compound  space group  lab value  theory  result
Ca4RhAu3  R-3m  -  DFT-r2SCAN  Im ε_inter at ħω = 3 eV 3.2; Im ε_inter at ħω = 5 eV 5.2
Cs3KPo2  P-4m2  -  r2SCAN+rVV10 shifted to the HSE06 gap  n(0) 1.98; high-frequency relative permittivity 3.92; n(589 nm) 2.17; optical birefringence (λ → ∞) 0.001; Δn(589 nm) 0.003; direct absorption edge (α = 1 μm⁻¹) 2.54 eV
K2LiTiAs2  Ibam  -  r2SCAN+rVV10 shifted to the HSE06 gap  computed absorption threshold measured from the band-gap energy 0.08 eV; direct absorption edge (α = 10 μm⁻¹) 2.76 eV; α_dir(589 nm) 0.22 per μm; theoretical maximum power conversion efficiency of a 0.5 μm thick solar cell from direct absorption 19.0 %
CaSn3I8  R-3m  -  r2SCAN+rVV10  V_zz at the Ca nucleus 0.20 ×10²¹ V/m²; Ca quadrupolar asymmetry parameter η_Q 0.00; magnitude of C_Q(Ca) 0.201 MHz; highest-frequency Ca NQR line 0.043 MHz
NaSbH2Cl8  C2/m  -  r2SCAN+rVV10 shifted to the HSE06 gap  direct absorption edge (α = 1 μm⁻¹) 3.59 eV; computed absorption threshold measured from the band-gap energy 0.17 eV; direct absorption edge (α = 10 μm⁻¹) 4.08 eV; α_dir(589 nm) 0.00 per μm; theoretical maximum power conversion efficiency of a 0.5 μm thick solar cell from direct absorption 0.9 %
NaLiPaS3  P2_1/m  -  DFT-r2SCAN  formation enthalpy -1.71 eV atom⁻¹
SrGa2Se4  I422  -  r2SCAN+rVV10  electron effective mass m* 0.34 m_0
NaGaH4  Cmcm  -  DFT-HSE06  computed min. direct gap 6.22 eV; computed band gap in the presence of spin-orbit coupling 5.93 eV
Cs2AgSb  Cmcm  -  r2SCAN+rVV10  V_zz at the Cs nucleus -5.09 ×10²¹ V/m²; Cs quadrupolar asymmetry parameter η_Q 0.15; magnitude of C_Q(Cs) 0.422 MHz; highest-frequency Cs NQR line 0.090 MHz; V_zz at the Ag nucleus -19.6 ×10²¹ V/m²; Ag quadrupolar asymmetry parameter η_Q 0.03
Ca2Pt2Sn  C2/c  -  DFT-r2SCAN  lightness in the CIE L*a*b* color space 76; a* 0.00; CIELAB b* 3; C* (CIELAB color) 3
PdSi2P3  Imm2  -  DFT-r2SCAN  nearest-neighbour bond length d(Si–P) 2.25 Å; nearest-neighbour bond length d(Pd–P) 2.29 Å
CoF3  C222  CoF3 (perovskite): Néel temperature 460 K  r2SCAN+U  AFM–PM transition temperature T_N 597 K; mean-field ordering temperature 845 K; θ_CW -906 K; bandwidth of the spin-wave dispersion 111 meV; largest spin-wave velocity 37 km/s
CsRbGa2I8  R-3  -  r2SCAN+rVV10  occupation n_4p per Ga atom 1.8; occupation n_5p per I atom 5.3; occupied I 5p band centre relative to the VBM -1.14 eV
LaMnF5  C2/c  -  r2SCAN+U  mean net atomic charge of La from Bader analysis 2.38 e; mean net atomic charge of Mn from Bader analysis 1.67 e; mean net atomic charge of F from Bader analysis -0.81 e
Sr2MgPt3Sn4  P-4m2  -  DFT-r2SCAN  mean atoms-in-molecules (AIM) basin volume for Sr 19.6 Å^3; mean atoms-in-molecules (AIM) basin volume for Mg 7.1 Å^3; mean atoms-in-molecules (AIM) basin volume for Pt 29.3 Å^3; mean atoms-in-molecules (AIM) basin volume for Sn 25.9 Å^3
ZrCoNiGa  F-43m  -  DFT-r2SCAN  volume-specific absorption cross-section σ_abs/V of a small sphere in H₂O (400–700 nm) 11 μm²/μm³; volume-specific absorption cross-section σ_abs/V of a small sphere in H₂O (700–1350 nm) 2.9 μm²/μm³